Calculated properties

- tetragonal CsPbClBr2 (P4/mmm, No. 123), at 0.5 GPa: PBE change in volume -2.365 %
- Ti2Ir3Pt3B2 (P4mm), at 12 GPa: PBE change in volume -5.669 %
- tetragonal copper(II) sulfide (CuS) (P42/mmc, No. 131), at 20 GPa: PBE change in volume -17.49 %
- hcp Cu (P63/mmc), at 3 GPa: PBEsol change in volume -1.726 %
- tetragonal Sc2PBr (P4/mmm, No. 123), at 4 GPa: PBEsol change in volume -4.048 %
- rhombohedral Li2Cd2NAs (R3m, No. 160), at 5 GPa: PBEsol change in volume -6.293 %
- rhombohedral AlBNAs (R3m, No. 160), at 1 GPa: r2SCAN+rVV10 change in volume -1.226 %
- trigonal Ti2YScO6 (P3m1, No. 156), at 4.5 GPa: PBE change in volume -2.961 %
- Li2GeMoO6 (R-3), at 4 GPa: r2SCAN change in volume -2.205 %
- rhombohedral Ge4TeSe3 (R3m, No. 160), at 4 GPa: PBEsol change in volume -6.828 %
- hexagonal Fe2Cu2InAl (P-6m2, No. 187), at 5 GPa: PBE change in volume -3.934 %
- trigonal Ta2NbCo9 (P-3m1, No. 164), at 10 GPa: r2SCAN change in volume -3.439 %
- trigonal Ge2VBiS5 (P3m1, No. 156), at 1.5 GPa: rVV10 change in volume -2.905 %
- hexagonal WReSe4 (P-6m2, No. 187), at 3 GPa: PBE+D3(BJ) change in volume -5.161 %
- trigonal Cu3Zn3OS5 (P3m1, No. 156), at 3 GPa: PBE+D3(BJ) change in volume -5.757 %
- trigonal PtAu3Bi2Sn2 (P3m1, No. 156), at 0.5 GPa: PBE change in volume -0.624 %
- tetragonal Bi2ScAlO6 (P4/mmm, No. 123), at 3 GPa: PBEsol change in volume -1.598 %
- tetragonal HZO (HfZrO4) (P4/mmm, No. 123), at 4 GPa: PBE change in volume -1.573 %
- PbSi2C3 (P3m1), at 3 GPa: PBEsol change in volume -1.708 %
- tetragonal BiCuSeO (P4/nmm, No. 129), at 16 GPa: PBE change in volume -13.84 %
- tetragonal LaGdV2O6 (P4/mmm, No. 123), at 4 GPa: PBE (remark: not the ground state) change in volume -2.757 %
- trigonal Ge5Si3 (P3m1, No. 156), at 0.5 GPa: PBE change in volume -0.689 %
- rhombohedral PbLa2TiO6 (R-3, No. 148), at 3 GPa: PBE change in volume -3.067 %
- tetragonal CoNi4Si10 (I4/m, No. 87), at 10 GPa: r2SCAN change in volume -4.932 %